First-principles data

CaZn3Se3Te (R3m, No. 160); DFT (r2SCAN) (remark: doubtful); mean high-frequency relative permittivity 6.026; orientationally averaged refractive index in the long-wavelength limit 2.455
Ag2VPO6 (C2/m, No. 12); r2SCAN+D3(BJ)-ATM; mean high-frequency relative permittivity 4.594; orientationally averaged refractive index in the long-wavelength limit 2.143
Na2Li2SSe (P4mm, No. 99); DFT-PBEsol; mean high-frequency relative permittivity 4.279; orientationally averaged refractive index in the long-wavelength limit 2.069; birefringence Δn (ne − no) -0.028
In2GaAlSb2P2 (P1, No. 1); DFT (r2SCAN) (remark: doubtful); mean high-frequency relative permittivity 11.41; orientationally averaged refractive index in the long-wavelength limit 3.377
Rb2TeSOF4 (Cm, No. 8); DFT-PBEsol; mean high-frequency relative permittivity 2.670; orientationally averaged refractive index in the long-wavelength limit 1.634
Cs2ThBr5I (I4mm); r2SCAN+D3(BJ); mean high-frequency relative permittivity 3.128; orientationally averaged refractive index in the long-wavelength limit 1.768; birefringence Δn (ne − no) 0.023
Cs3SeO4F (P-43m); PBEsol+D4; mean high-frequency relative permittivity 2.587; orientationally averaged refractive index in the long-wavelength limit 1.608; birefringence Δn (ne − no) 0.000
SrCaMgN6C6O6 (R3, No. 146); DFT (r2SCAN); mean high-frequency relative permittivity 3.273; orientationally averaged refractive index in the long-wavelength limit 1.809; birefringence Δn (ne − no) -0.309
BeCd3Te4 (P-43m, No. 215); DFT (LDA) (remark: doubtful); mean high-frequency relative permittivity 8.981; orientationally averaged refractive index in the long-wavelength limit 2.997
KCuCl2 (I-42d, No. 122), (001) biaxial strain, ε∥ = +1.5%, ε⊥ = 0; DFT-PBEsol (remark: doubtful); mean high-frequency relative permittivity 3.441; orientationally averaged refractive index in the long-wavelength limit 1.855
Cs2Rb2NaAg3S4 (Fmm2, No. 42), constrained to the Cs2Rb2K3NaS4 lattice; DFT-PBEsol (remark: doubtful); mean high-frequency relative permittivity 5.208; orientationally averaged refractive index in the long-wavelength limit 2.282
SrAg6F8 (R-3, No. 148), +3% [1-100] uniaxial strain, lateral dimensions fixed; DFT-PBEsol (remark: doubtful); mean high-frequency relative permittivity 4.065; orientationally averaged refractive index in the long-wavelength limit 2.016